Calculated properties

CdSeO₄ (cadmium selenate) in Cmcm
functional: r²SCAN+rVV10
magnetic moment: 0.0 Bohr magnetons per atom

LaPtAu in P-62m
functional: r²SCAN
magnetic moment: 0.0 Bohr magnetons per atom

K₃Mn₅Al₂TiO₁₆ in P1̄
functional: r²SCAN+rVV10
remark: the magnetic order is undecided
magnetic moment: 0.3 Bohr magnetons per atom

MgAgIn₃Bi₄ in P4̄3m
functional: r²SCAN+rVV10
magnetic moment: 0.0 Bohr magnetons per atom